DFT results

Mn3Co6Ga2Sb (manganese cobalt gallium antimonide) [No. 164]
functional: GGA-PBE
calculated band gap: 0.00 eV